{"compound": "Ag2Co2TeO6", "space_group": "C2/m", "method": "EV93", "strong-absorption onset (α = 10 μm⁻¹) [eV]": 3.248, "R(589 nm) [%]": 15.96, "index of refraction n for 589 nm light": 2.309, "extinction coefficient κ (λ = 589 nm)": 0.201, "index of refraction n for 193 nm light": 1.659, "extinction coefficient κ (λ = 193 nm)": 1.228}